At the DFT (PBEsol) level, PbSnMg2S2Se2 [No. 8] shows a hole effective mass (harmonic mean over directions) of 0.472 mₑ, a modulus of rigidity (Hill average) of 26.36 GPa, a VRH-averaged elastic modulus E of 68.95 GPa, a frequency of the highest optical mode at Γ in the computed cell of 272.7 1/cm, a ΔH_mix relative to MgPbSSe (C2/m) and MgSnSSe (C2/m) of 1.093 meV/atom and a ν_H of 0.308.

According to r2SCAN meta-GGA, CsNaMg2P2 [P4mm] has a hole effective mass (harmonic mean over directions) of 0.744 mₑ.

According to HLE16, BiSbIn2O6 [No. 31] (remark: doubtful) has a hole effective mass (harmonic mean over directions) of 4.399 mₑ.

At the r2SCAN meta-GGA level, GaSc5N6 [No. 8] (remark: doubtful) shows a hole effective mass (harmonic mean over directions) of 2.729 mₑ.

At the GAM level, HfCuBiS4 [No. 74] shows a hole effective mass (harmonic mean over directions) of 0.514 mₑ.

According to DFT (PBEsol), Na2AsPS4 [No. 1] (remark: doubtful) has a hole effective mass (harmonic mean over directions) of 0.973 mₑ.

According to optB86b-vdW, ordered In0.5Ga0.5AsO4 [No. 2] has a hole effective mass (harmonic mean over directions) of 1.492 mₑ.

According to WC, KLiSeO4 [F-43m] (remark: doubtful) has a hole effective mass (harmonic mean over directions) of 2.422 mₑ.

At the r2SCAN meta-GGA level, WMgSe4 [No. 15] (remark: doubtful: the gap is so narrow that the bands may be inverted) shows a hole effective mass (harmonic mean over directions) of 0.255 mₑ.

According to WC, IrCsS2 [No. 160] has a hole effective mass (harmonic mean over directions) of 0.904 mₑ.

According to DFT (PBEsol), ZnBaS2 [No. 166] has a hole effective mass (harmonic mean over directions) of 0.902 mₑ, a modulus of rigidity (Hill average) of 3.08 GPa, a VRH-averaged elastic modulus E of 8.91 GPa, a stiffness matrix element C11 of 32.79 GPa and a stiffness matrix element C12 of 20.79 GPa.

According to DFT (PBEsol), ZnC4H4Se4 [C2] (remark: doubtful) has a hole effective mass (harmonic mean over directions) of 1.871 mₑ.

According to DFT (PBEsol), Mg5CaP4 [No. 164] has a hole effective mass (harmonic mean over directions) of 0.309 mₑ, a modulus of rigidity (Hill average) of 35.74 GPa, a VRH-averaged elastic modulus E of 90.00 GPa, a stiffness matrix element C11 of 117.8 GPa and a stiffness matrix element C12 of 50.45 GPa.

According to TASK, ordered YAgTe1.5Se0.5 [No. 8] has a hole effective mass (harmonic mean over directions) of 0.412 mₑ.

According to r2SCAN meta-GGA, CdNa2S2 [No. 156] has a hole effective mass (harmonic mean over directions) of 0.547 mₑ.

At the r2SCAN meta-GGA level, In5Ga2P7 [No. 44] shows a hole effective mass (harmonic mean over directions) of 0.215 mₑ and a frequency of the highest optical mode at Γ in the computed cell of 361.1 1/cm.

According to r2SCAN meta-GGA, Cd3NCl2I [Pm] (remark: doubtful) has a hole effective mass (harmonic mean over directions) of 0.466 mₑ.

At the DFT-LDA level, InBAl3N5 [No. 160] shows a hole effective mass (harmonic mean over directions) of 0.706 mₑ.

At the LDA+U level, TaSbV2O10 [Amm2] shows a hole effective mass (harmonic mean over directions) of 1.750 mₑ.

According to r2SCAN meta-GGA, Hg4CdMg2Te7 [No. 160] (remark: doubtful: the gap is so narrow that the bands may be inverted) has a hole effective mass (harmonic mean over directions) of 0.078 mₑ.

At the r2SCAN meta-GGA level, ordered Zn0.75Cd0.25Sb2 [No. 1] shows a hole effective mass (harmonic mean over directions) of 0.398 mₑ, a frequency of the highest optical mode at Γ in the computed cell of 201.6 1/cm and a ΔH_mix relative to ZnSb2 (Pna21) and CdSb2 (Pna21) of 5.804 meV/atom.

At the DFT-LDA level, Ag2SrS2 [No. 164] shows a hole effective mass (harmonic mean over directions) of 0.301 mₑ, a modulus of rigidity (Hill average) of 27.64 GPa, a VRH-averaged elastic modulus E of 73.82 GPa, a stiffness matrix element C11 of 121.9 GPa and a stiffness matrix element C12 of 55.31 GPa.

At the r2SCAN+rVV10+SOC level, InGaY2N4 [R3m] shows a hole effective mass (harmonic mean over directions) of 0.434 mₑ.

According to TPSS, RbNaMg2As2 [P4mm] (remark: doubtful) has a hole effective mass (harmonic mean over directions) of 0.627 mₑ.

At the WC level, KC2N2Br [No. 12] shows a hole effective mass (harmonic mean over directions) of 2.485 mₑ.

At the PBEsol+U level, MgVO2 [C2/m] (remark: doubtful) shows a hole effective mass (harmonic mean over directions) of 3.232 mₑ.

According to rVV10, ordered W0.75Mo0.25SeTe [No. 25] has a hole effective mass (harmonic mean over directions) of 1.240 mₑ, a modulus of rigidity (Hill average) of 29.31 GPa, a VRH-averaged elastic modulus E of 71.85 GPa and a ν_H of 0.226.

According to MS-B86bl, AlAgSiSe4 [No. 82] has a hole effective mass (harmonic mean over directions) of 0.980 mₑ.

According to r2SCAN meta-GGA, In2MgSe2S2 [No. 1] has a hole effective mass (harmonic mean over directions) of 0.514 mₑ, a frequency of the highest optical mode at Γ in the computed cell of 340.1 1/cm and a ΔH_mix relative to MgIn2Se4 (I-4) and MgIn2S4 (I-4) of 2.293 meV/atom.

At the r2SCAN+D4 level, Bi2Zn3Sr3Na3As [No. 44] shows a hole effective mass (harmonic mean over directions) of 0.210 mₑ and a ΔH_mix relative to NaSrZnBi (F-43m) and NaSrZnAs (F-43m) of -8.087 meV/atom.

At the DFT-LDA level, Bi3SbO2S4 [Cm] shows a hole effective mass (harmonic mean over directions) of 0.632 mₑ.

According to r2SCAN+D3(BJ), SnIn2CaO6 [No. 146] has a hole effective mass (harmonic mean over directions) of 3.080 mₑ.